Calculations on Ga substituting for Al in Pt7Al (space group Fm-3m) (1 in 4) with PBEsol yield a density of states within about 0.4 eV of the Fermi level of 0.977 states/eV per atom.

Calculations on monoclinic Bi2InO4F (010) (space group C2/m) (5.1 Å film) with HSE06 yield a surface energy of 1.07 J/m2.